We ran HSE06 (partly with r2SCAN force constants) + T-matrix and Boltzmann transport on C on O's site in monoclinic HfO2 (P21/c) (threefold O site, charge -2, no free-carrier scattering, 1e20 defects/cm³, axes a < b < c) (remark: the same calculation in r2SCAN missed its lab check on dopants that give free carriers; the defect's scattering is probably a little low; the host's anharmonic force constants fit less well than usual) and found that its lattice contribution to the thermal conductivity parallel to a at 300 K is 11.1 W m⁻¹ K⁻¹, its κph (∥ b, T = 300 K) is 12.1 W m⁻¹ K⁻¹ and its phonon thermal conductivity normal to the (001) plane at 300 K is 9.59 W m⁻¹ K⁻¹.
We ran HSE06 (partly with r2SCAN force constants) + T-matrix and Boltzmann transport on interstitial H in zinc-blende aluminum antimonide (1×10²⁰ cm⁻³ of defects in the -1 charge state, neglecting phonon-carrier scattering) (remark: the same calculation in r2SCAN missed its lab check on dopants that give free carriers; the defect's scattering is probably a little low; rough, as an atom is too loosely held to be harmonic) and found that its lattice thermal conductivity at 300 K with defect scattering from force-constant changes only (defect mass neglected) is 27.7 W m⁻¹ K⁻¹.
When a Hf atom occupying an In lattice site in zinc-blende indium(III) arsenide (F-43m) (1×10²⁰ cm⁻³ of defects in the +1 charge state, neglecting phonon-carrier scattering) is calculated with PBEsol (partly with r2SCAN force constants) + T-matrix and Boltzmann transport (remark: the same calculation in r2SCAN missed its lab check on dopants that give free carriers; the defect's scattering is probably a little low; the host's gap nearly or wholly closes in this functional), the lattice thermal conductivity (T = 300 K, boundary mean free path Λb = 20 nm) is 2.57 W m⁻¹ K⁻¹, the lattice thermal conductivity (T = 300 K, boundary mean free path Λb = 100 nm) is 4.84 W m⁻¹ K⁻¹ and the lattice thermal conductivity (T = 300 K, boundary mean free path Λb = 1000 nm) is 8.45 W m⁻¹ K⁻¹.
We ran r2SCAN + T-matrix and Boltzmann transport on interstitial Fe in cubic aluminum arsenide (neutral charge state, spin moment 2 μB, defect density 1×10²⁰ cm⁻³) (remark: this method missed its lab check; leaves out scattering by the defect's spin or reorientation) and found that its lattice thermal conductivity (T = 300 K, boundary mean free path Λb = 20 nm) is 7.83 W m⁻¹ K⁻¹, its lattice thermal conductivity (T = 300 K, boundary mean free path Λb = 100 nm) is 18.2 W m⁻¹ K⁻¹ and its lattice thermal conductivity (T = 300 K, boundary mean free path Λb = 1000 nm) is 34.6 W m⁻¹ K⁻¹.
We ran HSE06 (partly with r2SCAN force constants) + T-matrix and Boltzmann transport on a vanadium atom occupying a Ga lattice site in zinc-blende gallium(III) phosphide (neutral charge state, spin moment 2 μB, defect density 1×10²⁰ cm⁻³) (remark: the same calculation in r2SCAN missed its lab check; leaves out scattering by the defect's spin or reorientation; from a small supercell, whose images affect the defect strongly) and found that its lattice thermal conductivity κL at 300 K in the mass-only approximation for defect scattering is 103 W m⁻¹ K⁻¹ and its LTC at 300 K with the defect modelled solely by changes in interatomic force constants is 73.2 W m⁻¹ K⁻¹.
We ran HSE06 (partly with r2SCAN force constants) + T-matrix and Boltzmann transport on Y on Ge's site in rutile GeO2 (P42/mnm) (charge -1, no free-carrier scattering, 1e20 defects/cm³, averaged over directions) (remark: the same calculation in r2SCAN missed its lab check on dopants that give free carriers; the defect's scattering is probably a little low) and found that its LTC at 300 K with the defect modelled solely by changes in interatomic force constants is 40.1 W m⁻¹ K⁻¹.
When a La atom occupying a C lattice site in 4H-silicon carbide (4H phase, La displaced from the C h site on relaxation, -1 charge state, 1×10²⁰ defects per cm³, without scattering by free carriers, isotropic average) is calculated with PBEsol (partly with r2SCAN force constants) + T-matrix and Boltzmann transport (remark: the same calculation in r2SCAN missed its lab check on dopants that give free carriers; the defect's scattering is probably a little low; from a small supercell, whose images affect the defect strongly), the LTC at 300 K with the defect modelled solely by changes in interatomic force constants is 170 W m⁻¹ K⁻¹.
When a Ta atom occupying an Al lattice site in 2H-aluminum nitride (1×10²⁰ cm⁻³ of defects in the +2 charge state, neglecting phonon-carrier scattering) is calculated with r2SCAN + T-matrix and Boltzmann transport (remark: this method missed its lab check on dopants that give free carriers; the defect's scattering is probably a little low), the in-plane (⊥ c) lattice thermal conductivity at 300 K is 103 W m⁻¹ K⁻¹ and the lattice contribution to the thermal conductivity in the c direction at 300 K is 106 W m⁻¹ K⁻¹.
We ran r2SCAN + T-matrix and Boltzmann transport on In on Ge's site in diamond-cubic Ge (Fd-3m) (charge -1, no free-carrier scattering, 1e20 defects/cm³) (remark: this method missed its lab check on dopants that give free carriers) and found that its lattice thermal conductivity (T = 300 K, boundary mean free path Λb = 20 nm) is 7.16 W m⁻¹ K⁻¹, its lattice thermal conductivity (T = 300 K, boundary mean free path Λb = 100 nm) is 14.2 W m⁻¹ K⁻¹ and its lattice thermal conductivity (T = 300 K, boundary mean free path Λb = 1000 nm) is 24.7 W m⁻¹ K⁻¹.
We ran r2SCAN + T-matrix and Boltzmann transport on a N atom occupying an O lattice site in rhombohedral indium gallium zinc oxide (ZnInGaO4) (R3m) (1 × 10²⁰ cm⁻³ defects of charge -1 on oxygen sites surrounded by 3 Ga and 1 Zn, ordered structural model, phonon scattering by carriers ignored, mean over crystal directions) (remark: this method missed its lab check on dopants that give free carriers; the real, disordered material conducts heat much less well) and found that its lattice thermal conductivity κL at 300 K in the mass-only approximation for defect scattering is 24.8 W m⁻¹ K⁻¹.
When C on O's site in bixbyite In2O3 (Ia-3) (charge -1, 1 unpaired electron, no free-carrier scattering, 1e20 defects/cm³) is calculated with PBEsol (partly with r2SCAN force constants) + T-matrix and Boltzmann transport (remark: the same calculation in r2SCAN missed its lab check on dopants that give free carriers; leaves out scattering by the defect's spin or reorientation; the change in the bonds probably reaches beyond the atoms calculated), the lattice thermal conductivity κL at 300 K in the mass-only approximation for defect scattering is 12.8 W m⁻¹ K⁻¹.
When a vacancy on O's site in beta-Ga2O3 (C2/m) (threefold (two octahedral Ga neighbors) O site, charge +2, no free-carrier scattering, averaged over directions) is calculated with HSE06 (partly with r2SCAN force constants) + T-matrix and Boltzmann transport (remark: the same calculation in r2SCAN missed its lab check on dopants that give free carriers; the defect's scattering is probably a little low; a lower structure may have been missed; this charge state may not be the stable one), the lattice contribution to the thermal conductivity at 300 K with 1 × 10¹⁷ defects per cm³ is 16.2 W m⁻¹ K⁻¹, the phononic thermal conductivity at 300 K with 1 × 10¹⁸ defects per cubic centimeter is 16.1 W m⁻¹ K⁻¹, the lattice thermal conductivity κl (300 K, 1e19 defects/cm³) is 15.4 W m⁻¹ K⁻¹, the phonon thermal conductivity at 300 K and a defect density of 1 × 10²⁰ cm⁻³ is 11.6 W m⁻¹ K⁻¹ and the phononic thermal conductivity at 300 K with 1 × 10²¹ defects per cubic centimetre is 5.64 W m⁻¹ K⁻¹.